DFT results

formula	symmetry	functional	result
monoclinic RaMn(AsO4)2	C2/m	r2SCAN+U shifted to the HSE06 gap	static refractive index n(0) 1.92; electronic dielectric constant 3.69; n(589 nm) 1.98; static electronic birefringence 0.034; birefringence Δn at 589 nm 0.040; Abbe number Vd 21
orthorhombic YPd3O6	Cmmm	HSE06 hybrid DFT	theoretical Eg 0.00 eV